1. SiO2(101) (α-cristobalite, single SiOH: 4.9 nm⁻²), O atom (in a molecule with no bond to the surface; bonded to C; accepting 2 H bonds from O) of intact adsorbed EtCOOH, coverage 0.61 per nm²: r²SCAN ΔSCF on r²SCAN+rVV10 geometries (remark: its lab check passed, but had no case like this) core-level O 1s binding energy (from the vacuum level of the adsorbate-free surface, calibrated to one measured line) 537.99 eV, core-level O 1s binding-energy shift (relative to the substrate's own line) 0.02 eV, initial-state part of the O 1s shift (relative to the substrate's own line) -0.01 eV, final-state (screening) part of the O 1s shift (relative to the substrate's own line) 0.03 eV